Computed values

β-gallium(III) oxide [No. 12], (Fe_Ga–S_O) defect complex, charge +2, spin 5/2, on the O site with 3 Ga at a mean 1.91 Å and the Ga site with 6 O at a mean 2.00 Å, about C1 symmetry | hybrid DFT (HSE06) | total net spin on iron atoms: 4.26 electrons | total net spin on gallium atoms: 0.03 electrons | total net spin on oxygen atoms: 0.66 electrons | total net spin on sulfur atoms: 0.05 electrons